First-principles data

formula & system & method & remark & result \\
\hline
Li-Sc co-doped h-BN-like ZnO (8.33% Li, 8.33% Sc of cation sites), constrained to be planar & no applied stress, one SQS realization with cell contents Zn40Li4Sc4O48 & r²SCAN+rVV10 & - & cell volume normalized per cation site 22.55 Å3; ratio of lattice constants c/a 1.298 \\
wurtzite-structure ZnO with 25% of its cation sites occupied by Cd & (0001) epitaxial film, biaxial strain of +1%, alloy modelled by one Zn36Cd12O48 SQS, spatially uniform P reversal passing through hexagonal BN-like layers & r²SCAN+rVV10 & - & transition-state cell volume normalized per cation site 23.66 Å3; c/a at the transition state 1.450; calculated energy band gap (at the transition state) 0.95 eV \\
antipolar orthorhombic (Pbca) HfO2 with Lu on 6.25% of the cation sites and compensating vacancies on 1.56% of the O sites & clamped to the polar phase's (001) plane at -2% biaxial strain, in its own lowest orientation, one quasi-random Hf30Lu2O63 cell & r²SCAN+rVV10 & - & cell volume normalized per cation site 33.13 Å3; average in-plane stress (positive = tensile, negative = compressive) -0.1 GPa \\
Zn-Ti co-doped wurtzite AlN with 16.7% Zn and 16.7% Ti on the cation sites & (0001) epitaxial film, biaxial strain of 0%, alloy modelled by one Al32Zn8Ti8N48 SQS, spatially uniform P reversal passing through hexagonal BN-like layers & r²SCAN+rVV10 & - & transition-state cell volume normalized per cation site 19.54 Å3; c/a at the transition state 1.425; calculated energy band gap (at the transition state) 0.53 eV \\
antipolar orthorhombic (Pbca) HfO2 with Y on 12.5% of the cation sites and compensating vacancies on 3.12% of the O sites & clamped to the polar phase's (111) plane at -2% biaxial strain, in its own lowest orientation, one quasi-random Hf28Y4O62 cell & r²SCAN+rVV10 & - & cell volume normalized per cation site 33.10 Å3; average in-plane stress (positive = tensile, negative = compressive) -6.9 GPa \\
polar orthorhombic (Pca21) ZrO2 with S on 1.56% of the anion sites & stress-free, Zr32O63S cell, uniform polarization reversal with oxygen crossing the cation planes, through Pbcm & r²SCAN+rVV10 & - & transition-state cell volume normalized per cation site 33.42 Å3; calculated energy band gap (at the transition state) 3.68 eV \\
HfO2 (polar orthorhombic Pca2₁) doped with Y on 6.25% of the cation sublattice and charge-balanced by vacancies on 1.56% of O sites & film orientation (111), 0% biaxial strain, single quasi-random Hf30Y2O63 supercell, lowest unconstrained path located for switching 32 formula units & r²SCAN+rVV10 & - & transition-state cell volume normalized per cation site 34.06 Å3; calculated energy band gap (at the transition state) 4.15 eV \\
Sr-substituted polar orthorhombic HfO2 with Sr on 3.12% of cation sites, having compensating vacancies on 1.56% and uncompensated vacancies on 3.12% of its O sites & fully relaxed, one Hf31SrO61 SQS, lowest unconstrained polarization switching pathway found for 32 f.u. & r²SCAN+rVV10 & the saddle is unconfirmed & transition-state cell volume normalized per cation site 33.33 Å3; calculated energy band gap (at the transition state) 1.61 eV \\
polar orthorhombic (Pca21) ZrO2 with Sn on 6.25% of the cation sites & (111) film at +2% biaxial strain, one quasi-random Zr30Sn2O64 cell & r²SCAN+rVV10 & - & cell volume normalized per cation site 34.71 Å3; average polar distortion amplitude per anion, measured from the fluorite positions 0.242 Å; average in-plane stress (positive = tensile, negative = compressive) 5.3 GPa \\
Pca2_1 Hf0.5Zr0.5O2:(La,Ce) with 6.25% La and 3.12% Ce on the cation sublattice and 1.56% charge-compensating V_O on the O sublattice & fully relaxed, one Zr15Hf14La2CeO63 SQS, lowest unconstrained polarization switching pathway found for 32 f.u. & r²SCAN+rVV10 & - & transition-state cell volume normalized per cation site 34.45 Å3; calculated energy band gap (at the transition state) 2.63 eV \\
Mg-Hf co-doped wurtzite GaN with 8.33% Mg and 8.33% Hf on the cation sites & (0001) epitaxial film, biaxial strain of +2%, alloy modelled by one Ga40Mg4Hf4N48 SQS, spatially uniform P reversal passing through hexagonal BN-like layers & r²SCAN+rVV10 & - & transition-state cell volume normalized per cation site 22.50 Å3; c/a at the transition state 1.455; calculated energy band gap (at the transition state) 1.88 eV \\
Be-Ti co-doped h-BN-like GaN (8.33% Be, 8.33% Ti of cation sites), constrained to be planar & no applied stress, one SQS realization with cell contents Ga40Be4Ti4N48 & r²SCAN+rVV10 & - & cell volume normalized per cation site 21.80 Å3; ratio of lattice constants c/a 1.439 \\